## monoclinic HfO2, substitutional silicon on the hafnium site neighboring an oxygen monovacancy, charge 0, on the O site with 3 Hf at 2.04 to 2.14 Å, atom: Hf with 6 O at 2.01 to 2.16 Å, 2.2 Å from the defect
PBEsol ΔSCF on r²SCAN geometries results
remark: such values missed their lab check, which had only other elements; the frozen core may make Hf's shifts 10 to 20% too large
core-level Hf 4f binding-energy shift (relative to the perfect crystal): 0.20 eV

## amorphous Al2O3 capped with amorphous HfO2, Hf atom (bonded to 6 O at 2.00 to 2.44 Å and 1 Hf at 3.60 Å; 1.9 Å from the defect's centre; 3.7 Å into the amorphous HfO2 from the interface) at an O vacancy (charge 0; 4.1 Å into the amorphous HfO2 from the interface) in a stack
r²SCAN ΔSCF on HSE06 geometries results
remark: atoms' shifts narrowly missed their lab check; one small model of the interface; the frozen core made Hf's shifts 21% too large in test molecules
core-level Hf 4f binding-energy shift (relative to the same atom without the defect): -0.81 eV

## metal-insulator-metal stack of monoclinic (010) HfO2 with (001) TiN electrodes and an additional oxygen dose of 7.5 × 10¹⁴ atoms/cm², Hf atom (bonded to 7 O at 2.01 to 2.23 Å; 3.4 Å from the defect's centre; 3.7 Å into the monoclinic HfO2(010) from the electrode's outer plane) at La on Hf's site (3.0 Å into the monoclinic HfO2(010) from the electrode's outer plane) in a stack
r²SCAN ΔSCF results
remark: atoms' shifts narrowly missed their lab check; one small model of the interface; includes a wider rearrangement of the stack; the frozen core made Hf's shifts 21% too large in test molecules
core-level Hf 4f binding-energy shift (relative to the same atom without the defect): -0.71 eV

## amorphous SiO2 capped with amorphous HfO2, Hf atom (bonded to 6 O at 1.92 to 2.28 Å; 2.9 Å from the defect's centre; 0.4 Å into the amorphous HfO2 from the interface) at interstitial H (charge +1; 2.1 Å into the amorphous SiO2 from the interface) in a stack
HSE06 ΔSCF results
remark: atoms' shifts narrowly missed their lab check; one small model of the interface; the frozen core made Hf's shifts 21% too large in test molecules
core-level Hf 4f binding-energy shift (relative to the mean line inside the amorphous HfO2 without the defect): 0.51 eV

## orthorhombic Hf0.5Zr0.5O2 between W(001) electrodes with 6.0 more O per nm², Hf atom (bonded to 6 O at 1.95 to 2.74 Å and 1 F at 2.23 Å; bonded to the added F; 3.2 Å into the orthorhombic Hf0.5Zr0.5O2 from the electrode's outer plane that the polarization points away from) at F on O's site (1.9 Å into the orthorhombic Hf0.5Zr0.5O2 from the electrode's outer plane that the polarization points away from) in a stack
r²SCAN ΔSCF results
remark: atoms' shifts narrowly missed their lab check; one small model of the interface; the stack has a lower, rebuilt form; the frozen core made Hf's shifts 21% too large in test molecules
core-level Hf 4f binding-energy shift (relative to the same atom without the defect): 0.01 eV

## HfZrO4 (Pc, no. 7), interstitial nitrogen atom, polar orthorhombic phase, Hf and Zr in alternate (001) planes, charge +1, atom: Hf with 6 O at 2.06 to 2.24 Å and 1 N at 2.17 Å, 2.2 Å from the defect
r²SCAN ΔSCF results
remark: such values missed their lab check, which had only other elements; the frozen core may make Hf's shifts 10 to 20% too large
core-level Hf 4f binding-energy shift (relative to the perfect crystal): -0.12 eV
initial-state part of the Hf 4f shift (relative to the perfect crystal): -0.08 eV
final-state (screening) part of the Hf 4f shift (relative to the perfect crystal): -0.04 eV

## HfSiO4 on (001) silicon, Hf atom (bonded to 5 O at 1.94 to 2.22 Å; 6.9 Å into the amorphous HfSiO4 from the interface) in a stack
r²SCAN ΔSCF on HSE06 geometries results
remark: atoms' shifts narrowly missed their lab check; one small model of the interface; a final state kept from drawing electrons into an empty level; the frozen core made Hf's shifts 21% too large in test molecules
core-level Hf 4f binding-energy shift (relative to the mean line inside the amorphous HfSiO4): 0.06 eV

## orthorhombic Hf0.5Zr0.5O2(100)/amorphous Al2O3 stack, Hf atom (bonded to 7 O at 2.04 to 2.29 Å; 6.4 Å into the orthorhombic Hf0.5Zr0.5O2 from the interface) in a stack
HSE06 ΔSCF results
remark: atoms' shifts narrowly missed their lab check; one small model of the interface; the alloy is an ordered stand-in; the frozen core made Hf's shifts 21% too large in test molecules
core-level Hf 4f binding-energy shift (relative to the mean line inside the orthorhombic Hf0.5Zr0.5O2): 0.01 eV

## HfO2 on (110) GaAs, Hf atom (bonded to 5 O at 1.89 to 2.23 Å; 1.4 Å into the amorphous HfO2 from the interface) in a stack
r²SCAN ΔSCF on HSE06 geometries results
remark: atoms' shifts narrowly missed their lab check; one small model of the interface; the frozen core made Hf's shifts 21% too large in test molecules
core-level Hf 4f binding-energy shift (relative to the mean line inside the amorphous HfO2): -0.83 eV

## HfO2/In-terminated InAs(001), Hf atom (bonded to 7 O at 1.92 to 2.53 Å; 3.5 Å into the amorphous HfO2 from the interface) in a stack
PBEsol ΔSCF on HSE06 geometries results
remark: atoms' shifts narrowly missed their lab check; one small model of the interface; the frozen core made Hf's shifts 21% too large in test molecules
core-level Hf 4f binding-energy shift (relative to the mean line inside the amorphous HfO2): -0.13 eV
initial-state part of the Hf 4f shift (relative to the mean line inside the amorphous HfO2): -0.16 eV
final-state (screening) part of the Hf 4f shift (relative to the mean line inside the amorphous HfO2): 0.03 eV

## HfO2 on (0001) GaN, Hf atom (bonded to 6 O at 2.00 to 2.20 Å; 1.9 Å into the amorphous HfO2 from the interface at the Ga face (0001) of GaN) in a stack
HSE06 ΔSCF results
remark: atoms' shifts narrowly missed their lab check; one small model of the interface; the frozen core made Hf's shifts 21% too large in test molecules
core-level Hf 4f binding-energy shift (relative to the mean line inside the amorphous HfO2): 0.00 eV

## orthorhombic Hf0.5Zr0.5O2(100)/amorphous SiO2 stack, Hf atom (bonded to 7 O at 2.06 to 2.26 Å; 3.7 Å into the orthorhombic Hf0.5Zr0.5O2 from the interface) in a stack
HSE06 ΔSCF results
remark: atoms' shifts narrowly missed their lab check; one small model of the interface; the alloy is an ordered stand-in; the frozen core made Hf's shifts 21% too large in test molecules
core-level Hf 4f binding-energy shift (relative to the mean line inside the orthorhombic Hf0.5Zr0.5O2): -0.01 eV